Simulation summary

HfO4Zr (#7), yttrium at the hafnium position, polar orthorhombic phase, Hf and Zr in alternate (001) planes, charge +1, spin 1, about C1 symmetry, nucleus: O with 1 Hf at 2.01 Å, 1 Zr at 2.13 Å and 1 Y at 2.40 Å, 2.36 Å from the atom with the most spin / PBEsol on HSE06 geometries (remark: a lower, rearranged state exists; the defect's images may have set the spin's place) / isotropic ¹⁷O HFCC: -11.1 MHz / uniaxial hyperfine constant b of the oxygen-17 nucleus (A∥ = a + 2b): -23.2 MHz / ¹⁷O quadrupole coupling constant: -4.54 MHz / site spin magnetisation (Voronoi-cell integration): 0.312 electrons
4H-CSi, aluminum at the silicon position next to a silicon-on-carbon antisite defect, 4H polytype, charge 0, spin 1/2, on the quasi-cubic site of C and the quasi-cubic site of Si, about C3v symmetry, nucleus: Si with 3 Si at 2.16 to 2.17 Å and 1 Al at 2.36 Å, part of the defect and with the most spin / r2SCAN on HSE06 geometries / site spin magnetisation (Voronoi-cell integration): 0.399 electrons
adsorbate-free Si(001)-(2×1), reaction GeH3CH3(g) → GeH2CH3* + H* (dissociative adsorption) at facing atoms of two dimer rows (bare Si and bare Si), in-plane supercell area 2.36 nm² / RPBE//r2SCAN+rVV10 (remark: r2SCAN+rVV10 missed its lab check on barriers; a state with two lone dangling bonds may have a lower, spin-polarized form; the saddle may be that of another motion) / energy barrier measured from the adsorbed state: 0.19 eV / apparent barrier referenced to separated reactants: 0.20 eV / activation energy for the back reaction: 1.57 eV
hexagonal GaN, calcium at the gallium position next to a fluorine interstitial defect, charge -1, spin 1/2, about C1 symmetry, nucleus: Ga with 4 N at 1.93 to 1.97 Å, 1.97 Å from the atom with the most spin / PBEsol on HSE06 geometries / CQ(⁶⁹Ga): 16.6 MHz / site spin magnetisation (Voronoi-cell integration): -0.004 electrons
bare Ag(111), Cl atom (in Cl4Mo; bonded to Mo, and to Ag of the surface; one of 3 alike) of the adsorbed product of the step MoCl5 → MoCl4* + Cl*, coverage 0.87 per nm² / r2SCAN on r2SCAN+rVV10 geometries (remark: may be in another magnetic state; the product may have lower forms; may include a change of magnetic state) / final-state partial charge on Cl from Bader analysis, including the charge of the core hole: -0.01 e / adsorbate Bader electron gain in the core-hole state (overstates charge transfer): 0.69
hexagonal B2Zr (#191), vacancy-mediated indium diffusion, Zr-site substitutional–vacancy pair, vacancy also on the Zr site / optB86b-vdW on r2SCAN geometries (remark: the same calculation in r2SCAN missed its lab check; may not be converged with the cell's size) / extrinsic diffusion activation energy (fixed vacancy concentration): 5.03 eV
amorphous SiC:H with a hydrogen content of 42 at.% (simulation cell Si40C44H60), reaction Si-H + CH3OH → Si-OCH3 + H2 of one molecule with one Si-H bond, at one 1.49 Å bond picked as typical, with the attacked Si bonded to 1 H and 3 C, and the leaving H to 1 Si, at the transition state / r2SCAN+rVV10 (remark: the glass is a bond-switching model) / Bader atomic charge Q of the attacked silicon centre: 2.81 e / partial charge (Bader) on the leaving H: -0.54 e / net atomic charge of the molecule's O from Bader analysis: -1.31 e / Bader effective charge of the H atom that undergoes transfer: 0.52 e
clean Al(111), Si atom (bonded to 4 O) of intact adsorbed Si(OEt)4, adsorbed at an areal density of 0.91/nm² / RPBE ΔSCF on r2SCAN+rVV10 geometries (remark: not checked against measurements; the hole is probably overscreened in this small cell) / core-level Si 2p3/2 binding-energy shift (relative to Si bonded to 4 O in gaseous Si(OEt)4, after adding the adsorbate-free surface's work function): 0.25 eV
bare, unpassivated (110) InAs, surface In atom (bonded to H and 3 As; 0.1 Å below the adsorbate-free surface's top heavy atom) beside the adsorbed product of the step H2 → H* + H* (H2 dissociates at a bond to H), adsorbed at an areal density of 0.64/nm² / r2SCAN on r2SCAN+rVV10 geometries (remark: the product may have lower forms) / atoms-in-molecules (AIM) charge on In in the ground state: 0.86 e / final-state partial charge on In from Bader analysis, including the charge of the core hole: 1.01 e
gas-phase silylation reaction MoI4 + SiHCl3 → Mo(SiCl3)I3 + HI / PW6B95-D3(BJ)//ωB97X-D3(BJ) (ωB97X-V for some structures) (remark: not checked against measurements) / TS enthalpy relative to isolated reactants (triplet surface, T = 298 K): 112.1 kJ mol⁻¹
vitreous As2Se3, reaction As-As + HF → As-F + H-As of one molecule with one As-As bond, at a representative 2.51 Å bond whose attacked As binds 2 Se and 1 As and whose leaving As binds 2 Se and 1 As at 94° and 101° to the bond / PBE0-D3(BJ) on r2SCAN+rVV10 geometries (remark: a learned potential made the glass) / calculated band gap at Γ of the host cell before the molecule is added: 2.40 eV / calculated Γ-point band gap of the supercell in the pre-reaction complex: 2.34 eV / calculated Γ-point electronic gap of the cell in the reaction's final state: 2.23 eV
surface reaction SiH4* → SiH3* + H* on silicon-terminated tetragonal MoSi2(112) precovered with 1.8 C6H6/nm², slab cell with a surface area of 1.65 nm² / optB88-vdW//rev-vdW-DF2 (remark: not checked against measurements; an adsorbed state may be short-lived) / reaction energy with each species adsorbed separately: -0.63 eV